Simulation summary

formula & space group & system & theory & theoretical band gap [eV] \\
\hline
monoclinic ordered Cd$_{0.25}$Hg$_{0.5}$Zn$_{0.25}$S & Cm, No. 8 & under uniaxial strain of -0.5% in the [100] direction & DFT-HSE06 & 1.34 \\
rhombohedral ZrMgN$_2$ & R$\bar{3}$m, No. 166 & (0001) in-plane biaxial strain of +2% & DFT-r2SCAN & 1.47 \\
monoclinic WRb$_2$O$_2$F$_4$ & C2/m, No. 12 & lattice fixed to that of K$_2$WO$_2$F$_4$ & DFT-HSE06 & 4.23 \\
tetragonal NiAu$_5$ & P4/mmm, No. 123 & - & DFT-HSE06 & 0.00 \\